1. KCd2InTe4 [I-42m]: r2SCANh calculated VBM–CBM gap 1.5 eV
2. ScZrCu2Ga2 [P-6m2]: r²SCAN mean density of states in a window of roughly ±0.2 eV centred on EF 0.690 states/eV per atom, direction-averaged ωp 3.132 eV, bare in-plane plasma frequency ωp,ab 2.897 eV, intraband plasma frequency ωp (E ∥ c) 3.558 eV, ρ × λ (directional average) 14.03 10⁻¹⁶ Ω m², basal-plane ρλ 17.29 10⁻¹⁶ Ω m²
3. ordered GaAlSb1.5P3.5 [Imm2]: LDA (remark: doubtful: it includes the strain energy of another functional's geometry) heat of formation 0.0 eV per atom
4. BaMnSi [P4/nmm]: r2SCAN+D3(BJ) density ρ 4.096 g/cm3, nearest-neighbor distance averaged over all atoms 2.798 Å, lattice constant a 4.257 Å, unit-cell parameter c 9.860 Å, average nearest-neighbor distance at the 8-coordinate Ba site 3.492 Å
5. Hf2Co3Al [R-3m]: TPSS (remark: doubtful: it includes the strain energy of another functional's geometry) heat of formation -0.5 eV per atom
6. K2PbHfTe4 [P2/m], under an applied pressure of 2 GPa: r²SCAN volume per atom 33 Å³/atom
7. Zr4N2SbS [P-6m2]: r2SCAN-L mean density of states in a window of roughly ±0.2 eV centred on EF 0.352 states/eV per atom
8. Rh3AsP [I212121], ε_biax = +1.6% in the (100) plane: r²SCAN frequency of the lowest Γ-point optical mode (negative values denote imaginary frequencies) -64.94 1/cm